AgEuSeF (No. 129), +2% uniaxial strain along [110]
functional: r2SCAN
magnetic moment: 1.75 μB/atom

MgSi (P21/m)
functional: HSE06
remark: doubtful: it includes the strain energy of another functional's geometry
formation energy: -0.02 eV/atom